initially bare Cu(100), after adsorbing 1.0 F per nm², 1.01 nm² cell | r2SCAN+rVV10 | q_F from Bader charge analysis, averaged over added F with 2 Cu in the first coordination shell: -0.72 e | mean F-Cu bond length for added F bonded to 2 Cu: 1.947 Å
I/Al(100) with 0.8 I atoms nm⁻² adsorbed on the originally clean surface, 1.27 nm^2 surface supercell | r2SCAN+rVV10 | q_I from Bader charge analysis, averaged over added I with 2 Al in the first coordination shell: -0.73 e | mean I-Al bond length for added I bonded to 2 Al: 2.804 Å
initially bare GaN(10-10), after replacing 2.0 N per nm² by 3 Br each, 0.99 nm² cell | r2SCAN+rVV10 | q_Br from Bader charge analysis, averaged over added Br with 2 Ga in the first coordination shell: -0.50 e | mean Br-Ga bond length for added Br bonded to 2 Ga: 2.498 Å
O-adsorbed GaAs(110) (θ = 4.4 O/nm², initially adsorbate-free surface), 1.35 nm^2 surface supercell | r2SCAN+rVV10 (remark: a rebuilt layer, which a real surface needn't reach) | mean atomic charge (Bader) of added O coordinated by 1 As and 1 Ga atoms: -1.24 e | mean length of the O–Ga bonds of added O bonded to 1 As and 1 Ga: 1.840 Å | O–As bond length averaged over added O with 1 As and 1 Ga neighbours: 1.737 Å